Relaxed structures from a DFT study of one Cl atom on free-standing pristine monolayer 1H-MoS2

They can include metastable forms, forms that only their symmetry keeps from distorting, and reference structures, such as a clean host or a free molecule. Many lattices were held, and may come from another functional. Learned potentials proposed many of the starting structures, and made any amorphous part.

A sheet (1 Cl, 27 Mo and 54 S atoms, net moment 1 μB), relaxed in r2SCAN+rVV10:
82
Lattice="14.2902 8.2505 0 -14.2902 8.2505 0 0 0 17" pbc="T T F"
S -3.179 3.668 5.763
S 0.001 3.668 5.763
S 3.176 3.666 5.765
S 6.352 3.667 5.764
S -11.115 6.416 5.765
S -7.94 6.416 5.764
S -4.765 6.417 5.765
S -1.588 6.415 5.765
S 1.588 6.417 5.764
S 4.765 6.416 5.764
S 7.94 6.416 5.766
S -12.7 9.165 5.761
S -9.525 9.166 5.764
S -6.351 9.166 5.764
S -3.175 9.166 5.764
S 0 9.165 5.763
S 3.176 9.166 5.764
S 6.35 9.166 5.765
S 9.523 9.166 5.764
S 12.702 9.166 5.763
S -4.764 11.915 5.765
S -1.588 11.916 5.765
S 1.588 11.915 5.764
S 4.763 11.917 5.764
S 7.937 11.916 5.765
S -3.178 14.664 5.764
S 0.002 14.664 5.762
Mo -3.185 1.838 7.323
Mo 0.008 1.836 7.323
Mo -7.94 4.583 7.324
Mo -4.765 4.585 7.324
Mo -1.589 4.581 7.324
Mo 1.588 4.585 7.324
Mo 4.764 4.583 7.323
Mo 7.939 4.582 7.324
Mo -12.704 7.333 7.324
Mo -9.527 7.333 7.324
Mo -6.353 7.333 7.324
Mo -3.176 7.332 7.324
Mo 0 7.333 7.323
Mo 3.176 7.333 7.324
Mo 6.351 7.333 7.325
Mo 9.528 7.333 7.326
Mo -11.113 10.081 7.323
Mo -7.939 10.083 7.324
Mo -4.763 10.082 7.324
Mo -1.588 10.082 7.323
Mo 1.587 10.082 7.323
Mo 4.763 10.083 7.324
Mo 7.936 10.082 7.324
Mo -3.177 12.832 7.325
Mo 0.002 12.831 7.323
Mo 3.175 12.832 7.324
Mo -1.587 15.574 7.324
S -1.584 0.914 8.837
S -6.353 3.667 8.884
S -3.179 3.672 8.886
S 0.002 3.67 8.885
S 3.176 3.666 8.883
S 6.351 3.666 8.884
S -11.116 6.416 8.884
S -7.94 6.416 8.884
S -4.765 6.418 8.884
S -1.587 6.416 8.883
S 1.589 6.418 8.884
S 4.763 6.416 8.883
S 7.939 6.416 8.885
S -12.698 9.167 8.885
S -9.526 9.166 8.884
S -6.351 9.166 8.883
S -3.175 9.165 8.883
S 0 9.166 8.883
S 3.175 9.166 8.883
S 6.348 9.166 8.884
S 9.519 9.166 8.886
S -4.765 11.915 8.884
S -1.587 11.915 8.883
S 1.589 11.914 8.883
S 4.763 11.917 8.884
S -3.178 14.663 8.887
S 0.002 14.662 8.886
Cl -1.331 0.791 11.239

A sheet (1 Cl, 27 Mo and 54 S atoms, net moment 1 μB), relaxed in r2SCAN+rVV10:
82
Lattice="14.2902 8.2505 0 -14.2902 8.2505 0 0 0 17" pbc="T T F"
S -1.574 0.909 5.771
S -6.338 3.66 5.771
S -3.163 3.662 5.77
S 0.015 3.662 5.769
S 3.189 3.661 5.771
S -11.102 6.411 5.77
S -7.926 6.411 5.77
S -4.751 6.412 5.772
S -1.575 6.41 5.772
S 1.602 6.411 5.771
S 4.777 6.41 5.77
S 7.953 6.41 5.772
S -12.686 9.16 5.767
S -9.511 9.16 5.771
S -6.338 9.161 5.772
S -3.163 9.16 5.771
S 0.012 9.16 5.769
S 3.188 9.16 5.769
S 6.363 9.16 5.77
S 9.539 9.16 5.77
S -7.925 11.911 5.771
S -4.751 11.909 5.772
S -1.576 11.91 5.771
S 1.602 11.909 5.768
S 4.776 11.911 5.769
S -3.163 14.658 5.77
S 0.016 14.658 5.767
Mo -3.17 1.831 7.33
Mo 0.024 1.829 7.329
Mo -7.927 4.578 7.33
Mo -4.751 4.58 7.331
Mo -1.574 4.575 7.332
Mo 1.601 4.579 7.331
Mo 4.778 4.577 7.33
Mo -12.69 7.327 7.329
Mo -9.513 7.327 7.33
Mo -6.339 7.328 7.331
Mo -3.163 7.327 7.331
Mo 0.014 7.327 7.33
Mo 3.19 7.327 7.329
Mo 6.364 7.327 7.33
Mo 9.542 7.327 7.332
Mo -11.099 10.076 7.329
Mo -7.925 10.078 7.33
Mo -4.75 10.077 7.331
Mo -1.575 10.076 7.33
Mo 1.601 10.076 7.328
Mo 4.775 10.078 7.329
Mo 7.95 10.076 7.331
Mo -6.338 12.827 7.331
Mo -3.164 12.826 7.331
Mo 0.016 12.826 7.328
Mo 3.189 12.827 7.329
Mo -1.571 15.567 7.329
S -1.565 0.905 8.844
S -6.34 3.661 8.89
S -3.164 3.666 8.893
S 0.016 3.663 8.893
S 3.19 3.66 8.89
S -11.103 6.41 8.889
S -7.927 6.411 8.89
S -4.751 6.413 8.891
S -1.574 6.411 8.89
S 1.602 6.412 8.89
S 4.777 6.41 8.89
S 7.952 6.41 8.891
S -12.682 9.16 8.89
S -9.512 9.16 8.89
S -6.338 9.161 8.89
S -3.162 9.16 8.89
S 0.014 9.161 8.889
S 3.188 9.161 8.888
S 6.361 9.16 8.89
S 9.534 9.159 8.893
S -7.926 11.911 8.89
S -4.751 11.909 8.891
S -1.573 11.909 8.889
S 1.602 11.909 8.888
S 4.775 11.911 8.889
S -3.163 14.657 8.893
S 0.017 14.654 8.89
Cl -1.191 0.712 11.233

A sheet (1 Cl, 27 Mo and 54 S atoms, net moment 1 μB), relaxed in r2SCAN+rVV10:
82
Lattice="14.2902 8.2505 0 -14.2902 8.2505 0 0 0 17" pbc="T T F"
S -3.181 3.645 5.758
S -0.001 3.647 5.756
S 3.178 3.645 5.759
S -7.941 6.397 5.762
S -4.765 6.397 5.763
S -1.591 6.4 5.759
S 1.588 6.4 5.759
S 4.763 6.397 5.763
S 7.938 6.396 5.763
S -12.701 9.143 5.757
S -9.529 9.146 5.763
S -6.353 9.147 5.763
S -3.178 9.148 5.763
S -0.001 9.146 5.763
S 3.175 9.148 5.763
S 6.351 9.147 5.763
S 9.527 9.146 5.763
S 12.698 9.143 5.757
S -7.939 11.897 5.763
S -4.764 11.897 5.763
S -1.589 11.897 5.763
S 1.586 11.897 5.762
S 4.762 11.897 5.763
S 7.936 11.896 5.762
S -3.178 14.646 5.762
S -0.001 14.647 5.763
S 3.175 14.646 5.763
Mo -0.001 1.803 7.315
Mo -4.767 4.562 7.321
Mo -1.598 4.567 7.317
Mo 1.595 4.567 7.317
Mo 4.764 4.562 7.322
Mo -9.529 7.313 7.322
Mo -6.353 7.313 7.322
Mo -3.177 7.315 7.322
Mo -0.001 7.311 7.321
Mo 3.175 7.315 7.322
Mo 6.351 7.313 7.322
Mo 9.526 7.313 7.322
Mo -11.118 10.063 7.321
Mo -7.941 10.063 7.322
Mo -4.765 10.064 7.323
Mo -1.59 10.064 7.322
Mo 1.587 10.064 7.322
Mo 4.763 10.064 7.322
Mo 7.939 10.063 7.322
Mo 11.116 10.063 7.321
Mo -6.351 12.814 7.322
Mo -3.177 12.813 7.322
Mo -0.001 12.814 7.322
Mo 3.174 12.814 7.322
Mo 6.349 12.814 7.322
Mo -1.59 15.564 7.321
Mo 1.588 15.564 7.321
S -0.001 3.643 8.827
S -3.181 3.646 8.882
S 3.179 3.645 8.882
S -7.941 6.397 8.882
S -4.765 6.397 8.881
S -1.591 6.4 8.882
S 1.589 6.399 8.883
S 4.763 6.397 8.882
S 7.938 6.397 8.882
S -12.705 9.145 8.882
S -9.531 9.147 8.881
S -6.353 9.146 8.882
S -3.178 9.148 8.882
S -0.001 9.146 8.881
S 3.175 9.148 8.882
S 6.351 9.147 8.882
S 9.528 9.147 8.881
S 12.703 9.145 8.882
S -7.939 11.896 8.882
S -4.764 11.897 8.882
S -1.589 11.897 8.882
S 1.587 11.898 8.882
S 4.762 11.897 8.882
S 7.936 11.897 8.882
S -3.176 14.647 8.882
S -0.001 14.648 8.881
S 3.174 14.647 8.882
Cl 0.007 3.49 11.244

A sheet (1 Cl, 27 Mo and 54 S atoms, net moment 1 μB), relaxed in r2SCAN+rVV10:
82
Lattice="14.2902 8.2505 0 -14.2902 8.2505 0 0 0 17" pbc="T T F"
S 12.006 8.766 6.52
S 0.038 3.955 6.899
S -7.847 6.347 6.929
S 7.82 6.349 6.916
S -11.017 6.37 6.929
S -4.709 6.367 6.944
S 4.698 6.387 6.943
S -1.579 6.526 6.929
S 1.586 6.663 6.872
S -9.316 9.044 6.873
S -12.435 9.056 6.9
S -6.284 9.115 6.933
S 6.29 9.132 6.931
S -3.162 9.196 6.937
S -0.015 9.284 6.929
S 3.163 9.252 6.933
S -8 11.877 6.942
S -4.826 11.883 6.931
S 4.796 11.915 6.936
S 7.98 11.878 6.932
S -1.603 11.973 6.933
S 1.571 11.989 6.945
S -3.094 3.595 6.983
S 3.038 3.589 7.019
S 9.373 9.087 6.954
S -3.322 14.575 6.954
S -0.022 14.774 6.984
Cl -0.798 1.375 8.496
Mo 1.158 2.503 8.502
Mo -4.719 4.525 8.5
Mo 4.701 4.549 8.501
Mo 7.867 4.54 8.499
Mo -1.574 4.729 8.501
Mo 1.554 4.974 8.503
Mo 9.366 7.242 8.5
Mo -12.571 7.274 8.502
Mo -9.402 7.262 8.502
Mo -6.288 7.282 8.501
Mo 6.278 7.295 8.5
Mo 12.496 7.345 8.5
Mo -3.159 7.368 8.501
Mo 3.164 7.432 8.502
Mo 0 7.479 8.502
Mo -10.794 9.861 8.503
Mo 11.021 9.9 8.5
Mo -7.861 10.026 8.501
Mo 7.854 10.048 8.499
Mo -4.754 10.065 8.501
Mo 4.752 10.102 8.5
Mo -1.596 10.151 8.501
Mo 1.574 10.164 8.502
Mo -3.25 12.779 8.5
Mo 3.214 12.832 8.502
Mo 6.405 12.794 8.5
Mo -0.029 12.902 8.501
S -3.095 3.595 10.018
S 3.038 3.589 9.986
S 9.372 9.088 10.045
S -3.323 14.576 10.046
S -0.024 14.774 10.018
S 0.036 3.954 10.105
S -7.846 6.346 10.074
S 7.82 6.349 10.083
S -11.017 6.369 10.075
S -4.71 6.366 10.057
S 4.699 6.387 10.059
S -1.58 6.526 10.075
S 1.586 6.664 10.132
S -9.314 9.044 10.132
S -12.438 9.057 10.105
S -6.283 9.115 10.069
S 6.291 9.132 10.068
S -3.162 9.197 10.065
S -0.015 9.285 10.074
S 3.164 9.253 10.069
S -7.998 11.878 10.058
S -4.826 11.884 10.068
S 4.797 11.914 10.065
S 7.98 11.877 10.067
S -1.604 11.973 10.068
S 1.571 11.99 10.058
S 12.01 8.767 10.48

A sheet (1 Cl, 27 Mo and 54 S atoms, net moment 1 μB), relaxed in r2SCAN+rVV10:
82
Lattice="14.2902 8.2505 0 -14.2902 8.2505 0 0 0 17" pbc="T T F"
Cl 0 14.871 5.754
S -1.591 0.928 8.12
S 1.588 0.928 8.121
S -6.353 3.675 8.123
S -3.177 3.676 8.123
S -0.001 3.674 8.123
S 3.175 3.676 8.123
S 6.351 3.675 8.123
S -11.112 6.424 8.121
S -7.938 6.424 8.123
S -4.764 6.424 8.124
S -1.589 6.424 8.124
S 1.586 6.424 8.124
S 4.762 6.425 8.124
S 7.936 6.424 8.123
S 11.109 6.425 8.122
S -9.527 9.176 8.123
S -6.351 9.175 8.124
S -3.177 9.173 8.124
S -0.001 9.174 8.125
S 3.176 9.173 8.125
S 6.35 9.175 8.124
S 9.525 9.175 8.123
S -4.764 11.926 8.124
S -1.592 11.92 8.123
S 1.589 11.92 8.123
S 4.762 11.925 8.124
S -0.001 14.677 8.174
Mo -3.176 1.844 9.682
Mo -0.001 1.839 9.683
Mo 3.175 1.844 9.682
Mo -7.94 4.591 9.683
Mo -4.765 4.59 9.683
Mo -1.589 4.591 9.683
Mo 1.587 4.59 9.683
Mo 4.763 4.591 9.683
Mo 7.938 4.592 9.683
Mo -12.695 7.347 9.685
Mo -9.526 7.34 9.682
Mo -6.351 7.342 9.683
Mo -3.176 7.341 9.684
Mo -0.001 7.34 9.684
Mo 3.174 7.34 9.684
Mo 6.35 7.341 9.683
Mo 9.525 7.341 9.682
Mo 12.694 7.347 9.684
Mo -7.939 10.092 9.683
Mo -4.765 10.092 9.684
Mo -1.59 10.089 9.685
Mo 1.588 10.089 9.685
Mo 4.762 10.091 9.684
Mo 7.938 10.092 9.683
Mo -3.176 12.843 9.684
Mo -0.001 12.831 9.687
Mo 3.174 12.843 9.683
S -1.59 0.927 11.244
S 1.588 0.928 11.245
S -6.352 3.675 11.243
S -3.177 3.675 11.242
S -0.001 3.673 11.241
S 3.175 3.675 11.242
S 6.35 3.675 11.243
S -11.113 6.425 11.244
S -7.938 6.425 11.242
S -4.765 6.424 11.242
S -1.589 6.423 11.243
S 1.587 6.423 11.244
S 4.763 6.424 11.243
S 7.937 6.425 11.242
S 11.111 6.426 11.244
S -9.528 9.175 11.241
S -6.352 9.175 11.243
S -3.178 9.173 11.244
S -0.001 9.174 11.244
S 3.175 9.173 11.244
S 6.351 9.175 11.243
S 9.527 9.176 11.241
S -4.764 11.926 11.243
S -1.591 11.922 11.246
S 1.589 11.922 11.246
S 4.762 11.926 11.242
S -0.001 14.676 11.245

A sheet (1 Cl, 27 Mo and 54 S atoms, net moment 1 μB), relaxed in r2SCAN+rVV10:
82
Lattice="14.2902 8.2505 0 -14.2902 8.2505 0 0 0 17" pbc="T T F"
S 0.051 3.647 6.047
S -6.32 3.683 5.999
S -3.138 3.706 5.983
S 3.217 3.665 6.034
S -11.085 6.423 6.029
S -7.905 6.425 6.014
S -4.727 6.431 6.009
S -1.542 6.418 6.02
S 1.628 6.408 6.029
S 4.803 6.414 6.024
S 7.976 6.409 6.012
S -12.669 9.181 6.046
S -9.488 9.171 6.026
S -6.311 9.174 6.017
S -3.133 9.171 6.019
S 0.04 9.165 6.024
S 3.208 9.163 6.02
S 6.368 9.161 6.003
S 9.54 9.16 6.005
S -7.9 11.919 6.023
S -4.717 11.924 6.026
S -1.543 11.916 6.031
S 1.624 11.917 6.025
S 4.795 11.919 6.016
S -3.1 14.661 6.033
S 0.024 14.671 6.047
S -1.538 0.918 6.085
Mo -3.178 1.882 7.509
Mo 0.07 1.834 7.628
Mo -7.902 4.59 7.569
Mo -4.728 4.595 7.561
Mo -1.544 4.587 7.581
Mo 1.634 4.582 7.598
Mo 4.807 4.584 7.588
Mo -12.666 7.337 7.599
Mo -9.488 7.336 7.582
Mo -6.314 7.34 7.574
Mo -3.136 7.335 7.575
Mo 0.04 7.333 7.584
Mo 3.215 7.333 7.583
Mo 6.394 7.337 7.576
Mo 9.576 7.307 7.567
Mo -11.065 10.084 7.598
Mo -7.895 10.086 7.582
Mo -4.722 10.085 7.579
Mo -1.547 10.08 7.585
Mo 1.626 10.081 7.583
Mo 4.797 10.081 7.575
Mo 7.946 10.095 7.556
Mo -6.314 12.836 7.581
Mo -3.129 12.83 7.594
Mo 0.045 12.826 7.596
Mo 3.213 12.834 7.582
Mo -1.544 15.562 7.624
S -6.316 3.67 9.121
S -3.147 3.664 9.115
S -11.07 6.414 9.146
S -7.897 6.417 9.135
S -4.728 6.418 9.131
S -1.552 6.418 9.139
S 1.63 6.423 9.147
S 4.811 6.423 9.141
S 7.985 6.422 9.136
S -9.472 9.164 9.147
S -6.308 9.167 9.139
S -3.138 9.163 9.139
S 0.04 9.164 9.145
S 3.216 9.166 9.141
S 6.389 9.174 9.133
S 9.566 9.182 9.092
S -7.894 11.918 9.145
S -4.728 11.913 9.143
S 1.637 11.909 9.147
S 4.806 11.918 9.134
S 0.043 3.688 9.156
S 3.228 3.671 9.156
S -12.629 9.163 9.168
S -1.545 11.905 9.152
S 0.054 14.643 9.162
S -3.153 14.651 9.157
Cl -1.461 0.865 9.348
S 9.544 9.194 11.017
